DFT results

We ran DFT-r2SCAN on W2Cu3Pt9Ni2 (Fmm2, #42) (remark: doubtful: it includes the strain energy of another functional's geometry) and found that its ΔHf is -0.13 eV per atom.